Calculated properties

AlZn4Ca2Ge3 [P-4m2, #115], Cd_Zn defect (site 3 of 3), 1 in 16 by r²SCAN -> substitution energy 0.57 eV
(100) Au4Pd3Y surface [Immm, #71], 5.9 Å film by GGA-PBEsol -> WF 4.74 eV
Sc2Pt4AlSi3 [P-4m2] by MS1 -> N(E) within ~0.4 eV of EF 0.493 states/eV per atom
Pd3IrSc4 [P4/mmm, #123], Pd_Sc^× defect (next to 8 Pd and 6 Sc), 32-atom cell by r²SCAN -> N(E) within ~0.4 eV of EF 0.569 states/eV per atom